Simulation summary

[MACE-MPA-0+D3(BJ) (machine-learned potential)] tetragonal ordered Hf0.5Zr0.5SiO4 (space group #119): energy of mixing ΔE_mix (reference states: HfSiO4 and ZrSiO4, both in space group I41/amd) = 0.394 meV/atom